DFT results

HSE06 predicts that HgLi2SiTe4 (I-42m, tetragonal) has a calculated bandgap energy of 1.62 eV.